Calculated properties

r²SCAN predicts that orthorhombic intermetallic Au4PdSn3 (space group Pmm2, #25) has a crystal density of 11.98 g/cc and an average distance from the Pd site to its 6 nearest neighbors of 2.783 Å.

r²SCAN predicts that orthorhombic cadmium aluminum indium oxide (CdAlInO4) (space group Imma, #74) has a crystal density of 6.247 g/cc, a ⟨d_NN⟩ of 2.003 Å, an a-axis length of 6.002 Å, a b-axis lattice constant of 6.358 Å, a lattice parameter c of 8.866 Å and an Al–neighbour distance averaged over the 6 closest atoms of 1.958 Å.

r²SCAN predicts that hexagonal intermetallic CaInAl (space group P-62m, #189) has a crystal density of 4.045 g/cc, a ⟨d_NN⟩ of 2.979 Å, an a-axis length of 7.686 Å, a lattice parameter c of 4.378 Å and an average distance from the In site to its 12 nearest neighbors of 3.281 Å.

r²SCAN predicts that monoclinic InGa2AlAsP3 (space group Cm, #8) has a crystal density of 4.196 g/cc, a ⟨d_NN⟩ of 2.411 Å, an a-axis length of 7.936 Å, a b-axis lattice constant of 7.948 Å, a lattice parameter c of 5.635 Å and a lattice parameter β (conventional cell) of 90.12 deg.

r²SCAN gives orthorhombic intermetallic TaW3Mo4 (space group Pmmm, #47) a crystal density of 14.50 g/cc, a ⟨d_NN⟩ of 2.733 Å, an a-axis length of 3.181 Å, a b-axis lattice constant of 4.482 Å, a lattice parameter c of 8.969 Å and an average distance from the W site to its 8 nearest neighbors of 2.743 Å.

GGA-PBEsol gives orthorhombic intermetallic V2Fe (space group Fddd, #70) a crystal density of 7.299 g/cc, a ⟨d_NN⟩ of 2.380 Å, an a-axis length of 4.927 Å, a b-axis lattice constant of 7.272 Å, a lattice parameter c of 8.012 Å and an average distance from the V site to its 12 nearest neighbors of 2.627 Å.

r²SCAN predicts that orthorhombic ZrSi2 (zirconium disilicide) (space group Cmmm, #65) has a crystal density of 4.810 g/cc, a ⟨d_NN⟩ of 2.561 Å, an a-axis length of 3.643 Å, a b-axis lattice constant of 15.26 Å, a lattice parameter c of 3.662 Å and a closest interatomic contact involving zirconium of 2.711 Å. In the lab, ZrSi2 (phase not stated) shows a density of 4.88 g/cm³ (orthorhombic).

r²SCAN predicts that orthorhombic tantalum niobium ruthenium nitride (Ta2NbRuN4) (space group Pmm2, #25) has a crystal density of 11.88 g/cc, a ⟨d_NN⟩ of 2.129 Å, an a-axis length of 2.952 Å, a b-axis lattice constant of 5.723 Å, a lattice parameter c of 5.065 Å and an average distance from the Ru site to its 6 nearest neighbors of 2.296 Å.

HSE gives tetragonal lutetium zirconium niobium oxide (LuZr2NbO8) (space group I-4, #82) a crystal density of 6.977 g/cc, a ⟨d_NN⟩ of 1.991 Å, an a-axis length of 5.125 Å, a lattice parameter c of 10.48 Å and an average distance from the Lu site to its 8 nearest neighbors of 2.306 Å.

r²SCAN+rVV10 predicts that orthorhombic magnesium beryllium carbide (Mg3BeC8) (space group Immm, #71) has a crystal density of 2.080 g/cc, a ⟨d_NN⟩ of 1.522 Å, an a-axis length of 5.197 Å, a b-axis lattice constant of 5.593 Å, a lattice parameter c of 9.779 Å and a Mg–neighbour distance averaged over the 2 closest atoms of 2.111 Å.

r²SCAN predicts that Ta2Ru6AlZn3 (space group I4mm) has a crystal density of 11.63 g/cc, a ⟨d_NN⟩ of 2.624 Å, an a-axis length of 4.379 Å, a lattice parameter c of 17.74 Å, an Al–neighbour distance averaged over the 14 closest atoms of 2.806 Å and a Zn–neighbour distance averaged over the 14 closest atoms of 2.804 Å.

HSE gives monoclinic InGaAl2P2Sb2 (space group Pm, #6) a crystal density of 4.372 g/cc, a ⟨d_NN⟩ of 2.472 Å, an a-axis length of 6.842 Å, a b-axis lattice constant of 4.183 Å, a lattice parameter c of 7.219 Å and a lattice parameter β (conventional cell) of 90.16 deg.

r²SCAN gives rhombohedral tantalum tungsten nitride (TaW2N3) (space group R32, #155) a crystal density of 15.67 g/cc, a ⟨d_NN⟩ of 2.203 Å, an a-axis length of 5.008 Å, a lattice parameter c of 8.643 Å, a W–neighbour distance averaged over the 6 closest atoms of 2.205 Å and a Ta–neighbour distance averaged over the 6 closest atoms of 2.204 Å.

r²SCAN predicts that LaLuV2O8 (space group I-4m2) has a crystal density of 5.375 g/cc, a ⟨d_NN⟩ of 1.823 Å, an a-axis length of 7.251 Å, a lattice parameter c of 6.389 Å, a La–neighbour distance averaged over the 8 closest atoms of 2.467 Å and a Lu–neighbour distance averaged over the 8 closest atoms of 2.375 Å.

r²SCAN predicts that ZrVGa (space group I4/mmm) has a crystal density of 6.832 g/cc, a ⟨d_NN⟩ of 2.672 Å, an a-axis length of 3.727 Å, a lattice parameter c of 14.83 Å and an average distance from the Ga site to its 9 nearest neighbors of 2.716 Å.

GGA-PBEsol gives Lu2Cl3I3 (space group P-6) a crystal density of 5.344 g/cc, a ⟨d_NN⟩ of 2.802 Å, an a-axis length of 8.964 Å, a lattice parameter c of 3.738 Å and an average distance from the Lu site to its 9 nearest neighbors of 3.123 Å.

HSE gives Ga3PN2 (space group Cmc21) a crystal density of 5.355 g/cc, a ⟨d_NN⟩ of 2.031 Å, an a-axis length of 10.23 Å, a b-axis lattice constant of 5.873 Å, a lattice parameter c of 5.535 Å and an average distance from the P site to its 4 nearest neighbors of 2.330 Å.

r²SCAN predicts that rock-salt AlP (space group Fm-3m) has a crystal density of 2.994 g/cc, a ⟨d_NN⟩ of 2.524 Å, an a-axis length of 5.047 Å and a closest interatomic contact involving aluminum of 2.524 Å. As measured, AlP (zincblende, F-43m) has a density of 2.424 g/cm³ (calculated from crystal structure).

GGA-PBEsol gives hcp indium a crystal density of 7.399 g/cc, a ⟨d_NN⟩ of 3.272 Å, an a-axis length of 3.360 Å, a lattice parameter c of 5.271 Å and an average distance from the In site to its 12 nearest neighbors of 3.316 Å. When In (distorted fcc, I4/mmm) is measured, the density is 7.3 g/cm³.

r²SCAN gives hexagonal aluminum yttrium gallium nitride (Al3Y2GaN6) (space group P-6m2, #187) a crystal density of 4.446 g/cc, a ⟨d_NN⟩ of 2.040 Å, an a-axis length of 3.669 Å, a lattice parameter c of 13.21 Å and an average distance from the Al site to its 5 nearest neighbors of 2.152 Å.

r²SCAN gives orthorhombic intermetallic Sr2Pt2In (space group Immm, #71) a crystal density of 8.956 g/cc, a ⟨d_NN⟩ of 2.951 Å, an a-axis length of 4.521 Å, a b-axis lattice constant of 5.941 Å, a lattice parameter c of 9.391 Å and an average distance from the In site to its 4 nearest neighbors of 2.756 Å.

GGA-PBEsol predicts that rhombohedral scandium yttrium oxide (ScYO3) (space group R-3, #148) has a crystal density of 4.699 g/cc, a ⟨d_NN⟩ of 2.104 Å, an a-axis length of 5.522 Å, a lattice parameter c of 14.60 Å and an average distance from the Sc site to its 6 nearest neighbors of 2.133 Å. Experimentally, ScYO3 (perovskite, Pnma) has a density of 4.931 g/cm³ (from unit-cell volume).

r²SCAN predicts that Ti3WCN3 (space group P4/mmm) has a crystal density of 8.139 g/cc, a ⟨d_NN⟩ of 2.134 Å, an a-axis length of 4.270 Å, a lattice parameter c of 4.268 Å and an average distance from the W site to its 6 nearest neighbors of 2.135 Å.

r²SCAN gives Ag2ZnGeSe2Te2 (space group C2) a crystal density of 5.773 g/cc, a ⟨d_NN⟩ of 2.530 Å, an a-axis length of 14.00 Å, a b-axis lattice constant of 5.891 Å, a lattice parameter c of 5.866 Å and a lattice parameter β (conventional cell) of 114.2 deg.